{"formula": "a-HfO2-coated a-In2O3", "case": "O atom (bonded to 3 In at 2.04 to 2.30 Å; 3.7 Å from the defect's centre; 4.1 Å into the amorphous In2O3 from the interface) at an O vacancy with 2 N in place of 2 O beside it (charge +3; spin moment 1 μB; 1.0 Å into the amorphous In2O3 from the interface) in a stack", "xc": "r2SCAN ΔSCF on HSE06 geometries", "remark": "atoms' shifts narrowly missed their lab check; one small model of the interface; the mean of any spin-split line; includes a wider rearrangement of the stack; an unsure alignment; atoms move off their sites; the defect has rebonded away from its first site", "core-level O 1s binding-energy shift (relative to the mean line inside the amorphous In2O3 without the defect) [eV]": 0.22}
{"formula": "(101)-oriented alpha-cristobalite SiO2 with 4.9 Q3 Si-OH surface sites per nm²", "case": "band of the rock of CH3 bonded to Si (the highest in wavenumber of 3 such; 2 modes per cell) at the reacting site after the step O-H* + SiMe3(OMe) → O-SiMe2(OMe)* + CH4, cell covering 1.6 square nanometres", "xc": "PBEsol", "remark": "not checked against measurements; the product may have lower forms", "infrared intensity (per cell, field normal to the surface) [km/mol]": 31}
{"formula": "HfO2", "sg": "Pca21", "case": "F on O's site next to Ti on Hf's site, charge +2, spin 1/2, on the O site with 3 Hf at a mean 2.10 Å, about C1 symmetry, nucleus: O with 3 Hf at 2.01 to 2.20 Å, 4.98 Å from the atom with the most spin", "xc": "r2SCAN on HSE06 geometries", "remark": "the electron may be partly the host's own", "quadrupole coupling eQVzz/h of ¹⁷O [MHz]": 1.63, "net spin on the atom (in its Voronoi cell) [electrons]": 0.022}
{"formula": "(0001) surface of β-Si3N4 covered with NH2 (6.0 nm⁻²) and NH (6.0 nm⁻²)", "case": "reaction N-H* + SiH3(NsBu2) → N-SiH3* + HNsBu2 (first ligand exchange; NsBu2 = di-sec-butylamido), calculated in a cell of 1.50 square nanometers", "xc": "rev-vdW-DF2//r2SCAN+rVV10", "remark": "r2SCAN+rVV10 missed its lab check on barriers", "activation barrier (from the adsorbed state) [eV]": 1.31, "transition-state energy (relative to the separated reactants) [eV]": 0.78, "reverse barrier (from the adsorbed products) [eV]": 1.35, "overall barrier (largest rise from any state to a later one, desorption included) [eV]": 1.31}
{"formula": "vacuum-separated HfO2 (101) slab containing 6 cation planes and constructed from the tetragonal structure (space group P42/nmc)", "case": "bare slab with 1 Ba replacing Hf in the second cation layer and 1 oxygen vacancy per 45 Å² in-plane cell, indices in the 3.6 × 3.6 × 5.2 Å basis", "xc": "r2SCAN+rVV10", "remark": "not checked against measurements; the doped film is only metastable", "mean change on doping in the bond vectors of cation layer 1 (counted from the face near the dopants) [Å]": 0.61, "mean change on doping in the bond vectors of cation layer 2 (counted from the face near the dopants) [Å]": 0.64, "mean change on doping in the bond vectors of cation layer 3 (counted from the face near the dopants) [Å]": 0.34, "mean change on doping in the bond vectors of cation layer 4 (counted from the face near the dopants) [Å]": 0.10, "mean change on doping in the bond vectors of cation layer 5 (counted from the face near the dopants) [Å]": 0.03, "mean change on doping in the bond vectors of cation layer 6 (counted from the face near the dopants) [Å]": 0.03}
{"formula": "rock salt AlN with Ca on 16.7% of the cation sites and Sn on 16.7% of the cation sites", "case": "stress-free, one quasi-random Al32Ca8Sn8N48 cell", "xc": "r2SCAN+rVV10", "remark": "not checked against measurements", "lattice constant a [Å]": 4.314}
{"formula": "AsGa", "case": "Ir replacing Ga (Ir_Ga), total magnetic moment 2 μB for q = 0 and 3 μB for q = -1", "xc": "DD-r2SCAN", "remark": "the spin is unsure; such values missed their lab check", "emission width at 0 K (electron capture at charge 0) [eV]": 0.11}
{"formula": "Ti(CH3CH(CH2)O) adsorbed on Si/Ti-terminated Ti5Si3(0001)", "xc": "RPBE//rev-vdW-DF2", "remark": "the same calculation in rev-vdW-DF2 missed its lab check", "formation energy (against Ti(s), CH4(g), H2O(g) and H2(g)) [eV]": 1.18}
{"formula": "gas-phase WO(CH3)2F2···Al(CH3)3 adduct formed prior to ligand exchange to WO(CH3)3F and Al(CH3)2F", "case": "in the singlet electronic state", "xc": "ωB97X-D3(BJ)", "W-F distance (bond that the reaction breaks) [Å]": 1.85, "W-F Mayer bond order (bond that the reaction breaks)": 1.06, "Al-C distance (bond that the reaction breaks) [Å]": 1.98, "Al-C Mayer bond order (bond that the reaction breaks)": 0.96, "W-C distance (bond that the reaction forms) [Å]": 3.55, "W-C Mayer bond order (bond that the reaction forms)": 0.07}
{"formula": "TS1 for Si–Ge cleavage by HF in the SiGe cluster model Si(OH)3-Ge(GeH3)3 in aqueous solution", "case": "3 further explicit waters, etchant at 1 mol/L, associative path; at this point: Si-F forms and 2 H transfers", "xc": "ωB97M-V/SMD//B3LYP-D4", "Si-Ge Wiberg bond order (bond to the leaving group)": 0.82, "intrinsic atomic orbital charge on the central Si [e]": 1.61, "intrinsic atomic orbital charge on the leaving Ge [e]": -0.22, "Si-F Wiberg bond order (forming bond)": 0.35}
{"formula": "COOH on Ir(211) at an initial Cp coverage of 1.6 nm⁻²", "case": "1.82 nm² of surface per periodic cell", "xc": "optB88-vdW//rev-vdW-DF2", "remark": "the same calculation in rev-vdW-DF2 missed its lab check on clean surfaces", "formation energy (against H2O(g), CH4(g) and H2(g)) [eV]": 0.49}
{"formula": "the aqueous oxidation of the Si-H bond of SiH(SiH3)(OH)-H (a cluster model of silicon) by HO2⁻", "case": "3 further explicit waters, etchant at 1 mol/L, multistep oxidation", "xc": "ωB97M-V/SMD//B3LYP-D4", "remark": "this method missed its lab check; probably too high, as this functional overestimates saddles with a long O-O bond", "electronic energy of the second transition state relative to the separated reactants (H-O forms, Si-H breaks, O-O breaks and H transfer) [kJ/mol]": -5.0}